SOGGA11 run on CaTiIr (space group P4/nmm) finished: electronic density of states near the Fermi level (within about 0.2 eV) = 1.224 states/eV per atom
GGA-PBEsol run on Na4AgI5 (space group Immm) finished: calculated bandgap energy = 2.23 eV
PET-OMat-S (machine-learned potential) run on As4 In5 Sb1 (space group I-4, No. 82) finished: ΔE_f = -0.20 eV atom⁻¹
GGA-PBEsol run on Ba1 N1 Ni2 Si2 (space group I4/mmm, No. 139) (remark: without LO-TO splitting) finished: top zone-centre optical mode = 908 cm-1
PET-OMAD-S (machine-learned potential) run on Ge3 Pb1 Sc4 (space group Cm, No. 8) finished: bulk elastic modulus = 86 GPa
r2SCAN meta-GGA run on Br6 Ca1 La1 Na1 (space group P3, No. 143) (remark: doubtful) finished: hole conductivity effective mass (directional harmonic mean) = 2.582 mₑ
optPBE-vdW run on L10 NiFe, +1.5% uniaxial strain along [100] finished: calculated bandgap energy = 0.00 eV
r2SCAN meta-GGA run on Cu2 Hg1 S4 Sn1 (space group I-42m, No. 121), -1.6% uniaxial strain along [100] finished: lowest zone-centre optic mode frequency (negative when imaginary) = 43.51 cm-1
MS0 run on As1 Ba4 Bi1 Pb2 Sb2 (space group Pm, No. 6) (remark: doubtful: it includes the strain energy of another functional's geometry) finished: ΔE_f = -0.81 eV atom⁻¹
SevenNet-0 (machine-learned potential) run on N4 Sc4 Zr1 (space group I4/m, No. 87) finished: mean atomic volume = 12.9 Å³ per atom
GGA-PBEsol run on Co1 Ir2 Ni1 (space group I-4m2, No. 119) finished: lowest zone-centre optic mode frequency (negative when imaginary) = 155.8 cm-1
DFT-LDA run on Cd2HgZnTe4 (space group Amm2) finished: ΔE_f = -0.31 eV atom⁻¹
DFT-LDA run on TaNiP (space group P-6m2) finished: mean atomic volume = 12.7 Å³ per atom
PET-OMat-S (machine-learned potential) run on Al2 In3 N3 P2 (space group R3m, No. 160) finished: lowest zone-centre optic mode frequency (negative when imaginary) = 35.50 cm-1
HSE06+D3(BJ) run on Ba1 Bi2 O4 (space group C2/m, No. 12), at 4.5 GPa finished: lowest zone-centre optic mode frequency (negative when imaginary) = 44.74 cm-1
DFT-LDA run on Mg1 Mn3 S1 Se1 Te2 (space group Pm, No. 6) (remark: not the ground state) finished: largest atomic spin magnetic moment = 4.766 μ_B
r2SCAN meta-GGA run on As1 Bi1 Hg1 Sn1 (space group I212121, No. 24) finished: unit-cell parameter a = 6.301 Å, lattice parameter b = 6.495 Å, unit-cell parameter c = 12.94 Å, density = 7.568 g/cm³, mean nearest-neighbour distance = 2.729 Å
r2SCAN meta-GGA run on Ag1 Ta1 Ti1 W1 (space group P4mm, No. 99), on the lattice of TiTaWRu finished: basal-plane ρλ = 8.636 10⁻¹⁶ Ω m², ρλ product along [001] = 7.742 10⁻¹⁶ Ω m²
Stillinger-Weber (force field) run on Hg4 S1 Se2 Te1 (space group Pm, No. 6) finished: G_Hill = 18.06 GPa, Hill-averaged Young's modulus = 48.57 GPa, ν_H = 0.344, polycrystalline longitudinal sound velocity = 3.060 km s⁻¹, shear sound speed (polycrystalline) = 1.490 km s⁻¹, elastic Debye temperature θ_D = 163.0 K
PET-OMat-S (machine-learned potential) run on B3 V1 (space group R-3m, No. 166), on the lattice of WB3 (remark: without LO-TO splitting) finished: top zone-centre optical mode = 880 cm-1
PBEsol0 run on Al3 As1 Ga1 Sb3 (space group R3m, No. 160), +1.5% uniaxial strain along [1-100] finished: calculated lowest direct band-gap energy E_dir = 1.369 eV
LAK run on ZnZr2N (space group R-3m) (remark: doubtful: it includes the strain energy of another functional's geometry) finished: ΔE_f = -1.01 eV atom⁻¹
r2SCAN meta-GGA run on Ti2 W1 (space group P-3m1, No. 164) finished: ΔE_f = 0.01 eV atom⁻¹
WC run on Ni4N (space group Pm-3m), +2.4% biaxial strain in the (001) plane, other dimensions held finished: electronic density of states near the Fermi level (within about 0.2 eV) = 1.733 states/eV per atom, spin polarization P close to the Fermi level = -50.77 %, largest atomic spin magnetic moment = 0.683 μ_B, energy difference ΔE with respect to the unstrained lattice = 19.39 meV per atom, mean biaxial stress (tension positive) = 11.10 GPa
r2SCAN meta-GGA run on Mg4SSe2Te (space group P-4m2), +1.6% uniaxial strain along [110] finished: lowest zone-centre optic mode frequency (negative when imaginary) = 54.98 cm-1, direction-averaged optical dielectric constant = 4.380, long-wavelength refractive index n_∞ averaged over polarisation directions = 2.093
r2SCAN meta-GGA run on Au1 Hf1 Zn2 (space group F-43m, No. 216) finished: ΔE_f = -0.30 eV atom⁻¹
AM05 run on Al1 B4 P5 (space group R3m, No. 160) (remark: doubtful: it includes the strain energy of another functional's geometry) finished: ΔE_f = -0.27 eV atom⁻¹
r2SCAN meta-GGA run on C5 Mo2 Si2 Ti1 (space group R3m, No. 160), +1% biaxial strain in the (0001) plane finished: unit-cell parameter a = 3.200 Å, unit-cell parameter c = 40.42 Å, density = 4.947 g/cm³, mean nearest-neighbour distance = 1.946 Å, d_min(Ti–first shell) = 1.982 Å, maximum first-shell bond length around titanium = 2.112 Å
r2SCAN meta-GGA run on C1 Ge2 N1 Zr4 (space group P-3m1, No. 164) finished: electronic density of states near the Fermi level (within about 0.2 eV) = 0.369 states/eV per atom
optPBE-vdW run on Cu3Ga3SiSe8 (space group P-4) finished: calculated bandgap energy = 0.62 eV
PET-OMAD-S (machine-learned potential) run on Mo1 Si4 Ti1 (space group C2/m, No. 12) finished: ΔE_f = -0.56 eV atom⁻¹
GGA-PBEsol run on Ga3 Ge2 O14 Pb3 Sb1 (space group P321, No. 150) finished: bulk elastic modulus = 104 GPa